Computed values

With SevenNet-0+D3(BJ) (machine-learned potential), we obtain for the point defect Bi_Se in orthorhombic ordered SnS1.5Se0.5 [Pmc21] (site fraction 1/4) a substitution energy of 1.00 eV.

With r2SCAN, we obtain for the point defect Mn_Ni (site 3 of 3) in trigonal CuNiS2 [P3m1] (site fraction 1/9) (remark: doubtful: it includes the strain energy of another functional's geometry) a substitution energy of -0.96 eV.

With HSE06@PBE, we obtain for orthorhombic Ga3As2Sb (010) [Imm2] (18.5 Å thick) an ionization potential of 4.83 eV.

Calculations on hexagonal MgFeB4 [P6/mmm] with PBE yield a density of states within about 0.2 eV of the Fermi level of 0.428 states/eV per atom, a spin polarisation near the Fermi level of -0.87 % and a largest spin moment on one atom of 2.083 μB.

Calculations on orthorhombic ordered W0.5Mo0.5Ge0.5Si1.5 (010) [Amm2] (6.9 Å thick) with LDA (remark: doubtful: it includes the strain energy of another functional's geometry) yield a surface energy of 2.49 J/m2.

With PBE+D3(BJ), we obtain for trigonal TiSn2Se6 [P-3m1] a lattice constant a of 3.742 Å and a lattice constant c of 17.80 Å.

Calculations on a neutral Sn vacancy in SnSiO4 [Cmmm] (24-atom cell) with HSEsol yield a computed widest gap near the Fermi level of 2.902 eV, a computed gap between filled and empty levels of 0.000 eV, a net spin moment of the cell of 1.996 μB and a largest spin moment on one atom of 0.279 μB.

Calculations on the point defect Mg_Mn in crednerite CuMnO2 (site fraction 1/9) with PBEsol (remark: not the ground state) yield a substitution energy of -2.85 eV.

Calculations on orthorhombic LiAuAsCl (010) [Pmmn] (11.9 Å thick) with PBE+D3(BJ) yield a work function of 4.77 eV.

Calculations on the (100) face of cassiterite (SnO2) (7.2 Å thick) with PBEsol yield a mean distance to the nearest neighbour of 2.033 Å, a distance between the film's outermost nuclei of 6.890 Å and a shortest distance between two atoms of 2.015 Å.

Calculations on monoclinic W3AlMo2N6 [Cm] with PBE yield a density of 11.81 g/cm³, a mean distance to the nearest neighbour of 2.100 Å, a lattice constant a of 12.31 Å, a lattice constant b of 2.853 Å, a lattice constant c of 7.498 Å and a β of the conventional cell of 114.2 °.

Calculations on tetragonal ordered Hf0.5Zr0.5C (110) [P4/mmm] (4.6 Å thick) with LDA (remark: doubtful: it includes the strain energy of another functional's geometry) yield a surface energy of 2.22 J/m2.

Calculations on the point defect P_O (site 2 of 3) in orthorhombic TiSi3O8 [Immm] (site fraction 1/24) with PBEsol yield a net spin moment of the cell of 1 μB and a largest spin moment on one atom of 0.319 μB.

With PBEsol, we obtain for the point defect C_N (site 3 of 4) in trigonal ordered Ga0.75Al0.25N [P3m1] (site fraction 1/16) (remark: doubtful: it includes the strain energy of another functional's geometry) a substitution energy of 4.46 eV.

Calculations on a freestanding sheet of rhombohedral BiSbTe3 [R3m] (2 layers thick) with HSE06 yield a computed smallest direct gap of 0.734 eV.

With PBE, we obtain for a thin (110)-oriented layer of SrTe (about 9 Å thick, with zinc in place of the outermost strontium) an ionization potential of 5.67 eV.

Calculations on a freestanding sheet of MoSeS with WC (remark: doubtful: it includes the strain energy of another functional's geometry) yield an energy of mixing from MoSe2 and MoS2 as such sheets of -1.741 meV/atom.

Calculations on body-centered tetragonal In (001) (4.3 Å thick) with MACE-MPA-0 (machine-learned potential) (remark: doubtful) yield a surface energy of 0.41 J/m2. Experiment gives In (I4/mmm) a mean surface energy of 0.674 J/m² (high temperature, near melting point).

Calculations on the (11-20) surface of Mg2CdZnO4 [P3m1] (8.4 Å film) with MACE-MPA-0 (machine-learned potential) yield a surface energy of 0.95 J/m2.

Calculations on cubic CaF2 [Fm-3m] with HSE06@PBE yield a computed widest gap near the Fermi level of 9.439 eV and a computed gap between filled and empty levels of 9.439 eV. In experiments on it, the band gap is 12.0 eV (298 K).

With revPBE, we obtain for a freestanding sheet of Pt3Se2S4 an ionization potential of 5.87 eV.

With HSE06@PBE, we obtain for AlN (10-10) (10.8 Å thick) an ionization potential of 6.56 eV. Experiment gives AlN (P63mc) an ionisation energy of 9.5 eV (air-exposed epitaxial film, unchanged after sputter and anneal, synchrotron ARUPS).

With MACE-MPA-0 (machine-learned potential), we obtain for ScLaBiFeO6 [R3] (remark: not the ground state) a bulk modulus of 111 GPa.

Calculations on the point defect Ti_Si^{0} (site 2 of 2) in orthorhombic TaTi3Si4 [Pmmm] (32-atom supercell) with PBE yield a density of states within about 0.4 eV of the Fermi level of 0.681 states/eV per atom.

Calculations on orthorhombic IrCo2Ni (110) [Pmmm] (8.4 Å thick) with revPBE (remark: not the ground state) yield a density of states within about 0.2 eV of the Fermi level of 1.535 states/eV per atom, a spin polarisation near the Fermi level of -42.37 % and a largest spin moment on one atom of 1.797 μB.

Calculations on a thin (100)-oriented layer of ZnO (about 11 Å thick, with copper in place of the outermost zinc) with LDA (remark: doubtful: a missing or small moment may come from starting with too little spin, or none) yield a density of states within about 0.2 eV of the Fermi level of 0.295 states/eV per atom.

With PBE+D3(BJ), we obtain for a freestanding sheet of tetragonal ordered AlSb0.5As0.5 [P4mm] (1-layer slab) a cleavage energy of 0.43 J/m2.

With MACE-MPA-0 (machine-learned potential), we obtain for rhombohedral ordered Zr0.8Ti0.2N [R-3m] a bulk modulus of 254 GPa.

With r2SCAN, we obtain for cubic VNiSi (110) [F-43m] (3.9 Å thick) (remark: doubtful: it includes the strain energy of another functional's geometry) a surface energy of 2.13 J/m2.

Calculations on the (010) surface of WMo [Cmmm] (11.2 Å film) with PBEsol (remark: doubtful: it includes the strain energy of another functional's geometry) yield a surface energy of 3.35 J/m2.

With PBEsol, we obtain for trigonal Ga2AlSbAs2 (11-20) [P3m1] (4.1 Å thick) an ionization potential of 5.22 eV.

Calculations on a sheet of Sb2Te3 [Pnma] (2 layers) with PBE+D3(BJ) yield a computed smallest direct gap of 0.658 eV.